Computed values

With transition-state theory on optB88-vdW//r2SCAN+rVV10, we obtain for the reaction O-H* + acetone → O-(acetone·H)* on amorphous HfO2 with 6.7 OH per nm² (1.19 nm² cell, gas at 10 Pa) (remark: r2SCAN+rVV10 missed its lab check on sticking probabilities; a lower path may exist; one patch of a glass that a learned potential made; with estimated vibrations) a log10 of the rate constant of the reaction from the adsorbed state in s⁻¹ (250 °C) of 2.3.